Within r2SCAN, neutral interstitial Pb in RuCoPbO$_6$ [P312, #149] (calculated in a cell of 27 atoms) is found to have a density of states within about 0.4 eV of the Fermi level of 0.260 states/eV per atom, a spin polarisation near the Fermi level of -4.57 %, a net spin moment of the cell of 6.479 μB and a largest spin moment on one atom of 1.322 μB. Ir at the vanadium position in D022 vanadium trialuminide (substituted fraction x = 1/9) was studied in rev-vdW-DF2, where its density of states within about 0.4 eV of the Fermi level equals 0.319 states/eV per atom. Au$_8$CdCu$_5$Zn$_2$ [P-1, #2] (intermediate defect pair) was studied in r2SCAN+SOC, where its density of states within about 0.4 eV of the Fermi level equals 0.295 states/eV per atom. Sb at the Mo position in TiMoN [P4/nmm, #129] (substituted fraction x = 1/8) was studied in BEEF-vdW, where its density of states within about 0.4 eV of the Fermi level equals 0.613 states/eV per atom. Bi$_2$Sb$_2$Ga$_2$Te$_9$ [C2/m, #12] was studied in rVV10, where its density of states within about 0.4 eV of the Fermi level equals 0.346 states/eV per atom. A neutral Ti vacancy in TiV2NiSi2 [R-3m] (24-atom cell) was studied in optB88-vdW, where its density of states within about 0.4 eV of the Fermi level equals 1.204 states/eV per atom. Within HSE06, neutral Se on the Ge site in Ni$_3$GeSe$_4$ [I-42m, #121] (calculated in a cell of 32 atoms) is found to have a density of states within about 0.4 eV of the Fermi level of 0.552 states/eV per atom. Ge at the C position in Ti$_3$CN$_2$ [P2$_1$/m, #11] (substituted fraction x = 1/4) was studied in rev-vdW-DF2, where its density of states within about 0.4 eV of the Fermi level equals 0.400 states/eV per atom. Within r2SCAN, LaPd$_4$Sn$_2$ [P4$_2$/mnm, #136] is found to have a density of states within about 0.4 eV of the Fermi level of 0.538 states/eV per atom. Within r2SCAN+SOC, Mg$_2$YPt$_9$ [P4/mmm, #123] is found to have a density of states within about 0.4 eV of the Fermi level of 0.741 states/eV per atom. Ca2PtZn3Ga4 [P-4m2] was studied in HSE06 (remark: doubtful), where its density of states within about 0.4 eV of the Fermi level equals 0.324 states/eV per atom. Within HSE06, Sc$_9$NbGe$_6$ [P-31m, #162] (far configuration) (remark: doubtful: the average over energy may be far from the value at the Fermi level itself, and can even change the other way) is found to have a density of states within about 0.4 eV of the Fermi level of 0.443 states/eV per atom.